Computed values

DFT (PBEsol) gives Al<sub>2</sub>LaGe<sub>2</sub> in P-3m1, trigonal (cell and coordinates from the r²SCAN meta-GGA) a Sharvin conductance per unit area through the (0001) plane of 0.201 ×10¹⁵ S/m², a Sharvin conductance per unit area through the (10-10) plane of 0.500 ×10¹⁵ S/m², a Sharvin conductance per unit area through the (11-20) plane of 0.503 ×10¹⁵ S/m² and a Sharvin conductance per unit area through the (10-11) plane of 0.451 ×10¹⁵ S/m².
HSE06 hybrid DFT gives Ru<sub>2</sub>MgSc<sub>3</sub> in P4/mmm, tetragonal (cell and coordinates from the r²SCAN meta-GGA) a Sharvin conductance per unit area through the (001) plane of 0.556 ×10¹⁵ S/m², a Sharvin conductance per unit area through the (100) plane of 0.522 ×10¹⁵ S/m², a Sharvin conductance per unit area through the (110) plane of 0.591 ×10¹⁵ S/m², a Sharvin conductance per unit area through the (101) plane of 0.566 ×10¹⁵ S/m² and a Sharvin conductance per unit area through the (111) plane of 0.603 ×10¹⁵ S/m².
r2SCAN meta-GGA gives MoHfSi in Pnma, orthorhombic (DFT-r2SCAN optimised structure, b<sub>0</sub> < a<sub>0</sub> < c<sub>0</sub>) a Sharvin conductance per unit area through the (111) plane of 0.332 ×10¹⁵ S/m².
r2SCAN with spin–orbit coupling gives PtCuAsS<sub>2</sub> in Cmc2<sub>1</sub>, orthorhombic (DFT-r2SCAN optimised structure, a<sub>0</sub> < c<sub>0</sub> < b<sub>0</sub>) (remark: its Fermi surface is small, so slight doping could change this greatly; it has a gap, or nearly one, in some functional, so may be no metal) a Sharvin conductance per unit area through the (111) plane of 0.0170 ×10¹⁵ S/m².
RPBE gives MnP-type RhSi (remark: not checked against measurements) a Sharvin conductance per unit area through the (111) plane of 0.312 ×10¹⁵ S/m² and a ballistic conductance per area, mean over all planes of 0.253 ×10¹⁵ S/m².
HSE06 hybrid DFT gives SnHgCa in P6<sub>3</sub>mc, hexagonal (cell and coordinates from the r²SCAN meta-GGA) a Sharvin conductance per unit area through the (0001) plane of 0.0464 ×10¹⁵ S/m², a Sharvin conductance per unit area through the (10-10) plane of 0.0804 ×10¹⁵ S/m², a Sharvin conductance per unit area through the (11-20) plane of 0.0814 ×10¹⁵ S/m² and a Sharvin conductance per unit area through the (10-11) plane of 0.0748 ×10¹⁵ S/m².
RPBE predicts that Heusler InNi<sub>2</sub>Mg in Fm-3m, cubic (remark: not checked against measurements) has a Sharvin conductance per unit area through the (001) plane of 0.931 ×10¹⁵ S/m², a Sharvin conductance per unit area through the (110) plane of 0.946 ×10¹⁵ S/m², a Sharvin conductance per unit area through the (111) plane of 0.983 ×10¹⁵ S/m² and a ballistic conductance per area, mean over all planes of 0.951 ×10¹⁵ S/m².
r2SCAN with spin–orbit coupling predicts that Rh<sub>2</sub>Ge in Pnma, orthorhombic (DFT-r2SCAN optimised structure, b<sub>0</sub> < a<sub>0</sub> < c<sub>0</sub>) has a Sharvin conductance per unit area through the (111) plane of 0.485 ×10¹⁵ S/m².
DFT (PBEsol) predicts that MgZn2-type Ru<sub>2</sub>Zr (cell and coordinates from the r²SCAN meta-GGA) has a Sharvin conductance per unit area through the (0001) plane of 0.567 ×10¹⁵ S/m², a Sharvin conductance per unit area through the (10-10) plane of 0.457 ×10¹⁵ S/m², a Sharvin conductance per unit area through the (11-20) plane of 0.463 ×10¹⁵ S/m² and a Sharvin conductance per unit area through the (10-11) plane of 0.508 ×10¹⁵ S/m².
LAK gives In<sub>4</sub>Ni<sub>2</sub>Lu<sub>5</sub> in Pbam, orthorhombic (r2SCAN-optimized geometry with lattice parameters c < a < b) a Sharvin conductance per unit area through the (111) plane of 0.471 ×10¹⁵ S/m².
HSE06 hybrid DFT predicts that L12 TaRh3 in Pm-3m (remark: not checked against measurements) has a Sharvin conductance per unit area through the (001) plane of 0.670 ×10¹⁵ S/m², a Sharvin conductance per unit area through the (110) plane of 0.651 ×10¹⁵ S/m², a Sharvin conductance per unit area through the (111) plane of 0.658 ×10¹⁵ S/m² and a ballistic conductance per area, mean over all planes of 0.659 ×10¹⁵ S/m².
LAK gives SnPdSc in P-62c, hexagonal (cell and coordinates from the r²SCAN meta-GGA) a Sharvin conductance per unit area through the (0001) plane of 0.264 ×10¹⁵ S/m², a Sharvin conductance per unit area through the (10-10) plane of 0.114 ×10¹⁵ S/m², a Sharvin conductance per unit area through the (11-20) plane of 0.113 ×10¹⁵ S/m² and a Sharvin conductance per unit area through the (10-11) plane of 0.201 ×10¹⁵ S/m².